Computed values

With PBEsol at r²SCAN's lattice, we obtain for Cl replacing O in monoclinic zirconium(IV) oxide (charge state -1, 3-fold coordinated O site, C1 symmetry) an average distance between the defect Cl atom and 2 neighboring Zr atoms of 2.438 angstrom.